When a (010)-oriented surface of monoclinic Sc₃Co₂Si₄ in C2/m (3.9 Å thick) is calculated with LDA, the density of states N(E) averaged over approximately EF ± 0.2 eV is 0.848 states/eV per atom.
We ran r²SCAN on the (10-10) surface of D019 Fe3Ga in P63/mmc (8.8 Å film) and found that its density of states N(E) averaged over approximately EF ± 0.2 eV is 0.676 states/eV per atom, its spin polarization near EF is -34.06 % and its maximum atom-resolved spin moment is 2.759 μB.
We ran HSE06 on a (100) film of BaRh2GeP (about 8 Å thick, with Ru for the outermost Rh) and found that its density of states N(E) averaged over approximately EF ± 0.2 eV is 0.304 states/eV per atom.
When a (101̄0)-oriented surface of trigonal Ti₃TaNb₂Ru₆ in P3̄m1 (11.4 Å thick) is calculated with r²SCAN, the density of states N(E) averaged over approximately EF ± 0.2 eV is 0.691 states/eV per atom.
When a (112̄0)-oriented surface of rhombohedral V₂CS in R3̄m (9.1 Å thick) is calculated with HSE06, the density of states N(E) averaged over approximately EF ± 0.2 eV is 0.410 states/eV per atom.
When a (110)-oriented surface of tetragonal ordered W₀.₅Mo₀.₅Si in P4mm (13.4 Å thick) is calculated with MS-PBEl, the density of states N(E) averaged over approximately EF ± 0.2 eV is 0.429 states/eV per atom.
We ran r²SCAN on a (101)-oriented surface of tetragonal Hf₅SnSb₂ in I4/mcm (7.5 Å thick) and found that its density of states N(E) averaged over approximately EF ± 0.2 eV is 0.896 states/eV per atom.
We ran HSE06 on a (100)-oriented surface of tetragonal ZrNi₂Cu in I4/mmm (5.7 Å thick) and found that its density of states N(E) averaged over approximately EF ± 0.2 eV is 0.698 states/eV per atom.